DFT results

In the lab, SiO2 (hexagonal quartz-like) shows a density of 2.65 g/cm³.
Q: What does r²SCAN give for silicon(IV) oxide in Pnma?
A: The density is 3.958 g/cm³, the mean distance to the nearest neighbour is 1.763 Å, the lattice constant a is 8.669 Å, the lattice constant b is 2.670 Å, the lattice constant c is 4.356 Å and the mean distance from the Si site to its 6 nearest neighbours is 1.782 Å.

Task: estimate the r²SCAN result for Mg7Ga in Fm-3m.
Answer: density 2.310 g/cm³, mean distance to the nearest neighbour 3.124 Å, lattice constant a 8.836 Å and mean distance from the Ga site to its 12 nearest neighbours 3.124 Å

Q: What does HSE06 give for CsLiS2 in Imm2?
A: The density is 2.239 g/cm³, the mean distance to the nearest neighbour is 2.505 Å, the lattice constant a is 4.173 Å, the lattice constant b is 7.455 Å, the lattice constant c is 9.724 Å and the mean distance from the Li site to its 6 nearest neighbours is 2.881 Å.

Q: What does r²SCAN give for LaNi4Ga in Cmmm?
A: The density is 8.427 g/cm³, the mean distance to the nearest neighbour is 2.531 Å, the lattice constant a is 5.118 Å, the lattice constant b is 8.485 Å, the lattice constant c is 4.024 Å and the mean distance from the Ga site to its 8 nearest neighbours is 2.477 Å.

Task: estimate the r²SCAN result for Nb2VMo in P4/mmm.
Answer: density 8.532 g/cm³, mean distance to the nearest neighbour 2.758 Å, lattice constant a 3.189 Å, lattice constant c 6.368 Å and mean distance from the V site to its 8 nearest neighbours 2.755 Å

Q: What does r²SCAN give for ZrRu2Sn in Fm-3m (+0.5% biaxial strain in the (001) plane)?
A: The density is 10.21 g/cm³, the mean distance to the nearest neighbour is 2.792 Å, the shortest distance from Zr to its first shell of neighbours is 2.792 Å, the longest distance from Zr to its first shell of neighbours is 2.792 Å and the strain normal to the (001) plane is -0.355 %.

Task: estimate the r²SCAN result for Na5Al2 in R-3m.
Answer: density 1.495 g/cm³, mean distance to the nearest neighbour 3.001 Å, lattice constant a 5.439 Å, lattice constant c 21.96 Å and mean distance from the Al site to its 14 nearest neighbours 3.468 Å

Q: What does HSE06+D3 give for As4Se3SBr4 in Cm?
A: The density is 4.446 g/cm³, the mean distance to the nearest neighbour is 2.473 Å, the lattice constant a is 12.78 Å, the lattice constant b is 7.618 Å, the lattice constant c is 9.294 Å and the β of the conventional cell is 132.8 °.